{"compound": "TaScC2", "space_group": "#166", "method": "r2SCAN", "magnetization M [μB/atom]": 0.00}
{"compound": "ZnSc2", "space_group": "#62", "method": "r2SCAN", "magnetization M [μB/atom]": 0.00}